With r²SCAN+rVV10, we obtain for In5Cl4F3 in C2/m an energy above hull of 47 meV/atom, a cohesive energy of 3.34 eV/atom and a density of 4.28 g/cm³. Calculations on Sr2Sb in I4/mmm with r²SCAN+rVV10 yield a formation energy of -1.06 eV per atom. Calculations on Ni5ZnAl6 in Cmmm with r²SCAN yield a states at the Fermi level per eV per atom of its element (Ni 3d) of 0.34, a states at the Fermi level per eV per atom of its element (Zn 3d) of 0.010 and a states at the Fermi level per eV per atom of its element (Al 3p) of 0.20. With r²SCAN, we obtain for CaLaIr4Ga4 in P4/mmm a states at the Fermi level per eV per atom of its element (Ca 3d) of 0.48, a states at the Fermi level per eV per atom of its element (La 5d) of 0.83, a states at the Fermi level per eV per atom of its element (La 4f) of 0.080, a states at the Fermi level per eV per atom of its element (Ir 5d) of 0.39, a states at the Fermi level per eV per atom of its element (Ga 4s) of 0.078 and a states at the Fermi level per eV per atom of its element (Ga 4p) of 0.40.